DFT results

- Ge5Se7 in C2/m: PBEsol (remark: doubtful) density of states within about 0.4 eV of the Fermi energy 0.354 states/eV per atom
- Nb5Te2 in No. 139: PBEsol+DMFT largest paramagnetic-state d-shell local moment at long times 0.124 μ_B, largest instantaneous d-shell moment m_inst 1.751 μ_B, mass enhancement factor 1.104
- ZnCd4S4Se in P1, -1.5% uniaxial strain along [010], other dimensions held: Stillinger-Weber (force field) strain energy 2.011 meV/atom, longitudinal stress in uniaxial tension (+) or compression (−) -1.779 GPa
- Sr2TaNbN2O4 in No. 103, at 7.5 gigapascals: r2SCAN+rVV10 electron effective mass m* 0.55 m0
- Sb2AsTe2 in No. 12: rev-vdW-DF2 density of states within about 0.2 eV of the Fermi energy 0.265 states/eV per atom
- Sc2FeVO6 in No. 146, (0001) in-plane biaxial strain of -0.8%: PBEsol (remark: doubtful) theoretical Eg 0.00 eV
- Ta7Cu6 in R-3m, +0.5% biaxial strain in the (0001) plane: PBEsol average volume per atom 14.8 Å^3/atom
- C10H12N2 in P21/c, at 2 GPa: PBEsol+D3(BJ) mh* (harmonic average over directions) 1.549 m0